| Compound | Symmetry | System | Functional | Remark | Result |
|---|---|---|---|---|---|
| Al3N6Sc2Y | Cm | neutral missing nitrogen atom (site 1 of 6), 24-atom supercell | DFT-PBE | doubtful | theoretical largest E_g near the Fermi energy 0.519 eV |
| InN6Sc5 | Cmmm | titanium-for-scandium substitution (site 1 of 3), 1 of 10 replaced | DFT-r2SCAN | - | substitutional energy 0.78 eV |